Calculated properties

SrPdGe3 in I4mm, Au substituting for Pd, 1 in 5 by hybrid DFT (HSE06) -> density of electronic states g(E) within roughly 0.4 eV on either side of the Fermi level 0.275 states/eV per atom
BaSrPtO₃ in C2/m, P_{O} defect (site 2 of 3), 1 in 18 by CAM-B3LYP -> computed largest energy gap near the Fermi level 3.991 eV, computed HOMO-LUMO gap 3.991 eV, net spin magnetisation per cell 1 μB, largest atomic spin magnetic moment 0.359 μB
Hf3Si3N8 in C2, In substituting for Si (site 2 of 2), 1 in 6 by DFT (r2SCAN) -> lattice parameter a 9.673 Å, cell parameter along the b axis 7.304 Å, lattice parameter c 6.625 Å, mean dopant-site bond length (CN = 4) 2.214 Å, atomic volume change ΔΩ/Ω_0 4.529 %
SrCa2Te3 in Immm by DFT-PBEsol (remark: doubtful) -> conduction-band effective mass 0.34 mₑ